Calculated properties

formula  system  theory  remark  result
bare Cu(111)  reaction Hf(NMe2)4 → C8H23HfN4* + H* (by C-H scission; Hf(NMe2)4 = tetrakis(dimethylamido)hafnium) at a full inhibitor layer of 2,2,6,6-tetramethyl-3,5-heptanedione (enol) (bound by Hthd → C11H19O2* + ½ H2; 1.3 per nm²), less one molecule per cell,, 1.48 nm² cell  r²SCAN+rVV10  -  Bader charge on the reacting Cu atom in the transition state 0.12 e; Bader charge on the reacting C atom in the transition state 0.53 e; Bader charge on the reacting H atom in the transition state -0.23 e
unpassivated Cu₂O(111) surface  reaction SiMe3(NMe2) → SiMe3* + NMe2* (dissociative adsorption), 1.24 nm² cell  r²SCAN+rVV10  the reference surface relaxed to a lower form  Bader charge on the reacting Cu atom in the transition state 0.54 e; Bader charge on the reacting O atom in the transition state -1.30 e; Bader charge on the reacting Si atom in the transition state 2.96 e; Bader charge on the reacting N atom in the transition state -1.22 e